First-principles data

formula	symmetry	system	theory	remark	formation energy [eV]
Ti2Al	I4/mmm	neutral Al vacancy, 27-atom cell, Ti-rich	vdW-DF3-opt2	doubtful: it includes the strain energy of another functional's geometry	1.22
zinc gallium oxide (ZnGa2O4)	Imma	neutral Ga vacancy (V(Ga)) (4-fold site), 28 atoms per supercell, pure elements as reference	HSE06	doubtful: it includes the strain energy of another functional's geometry	9.81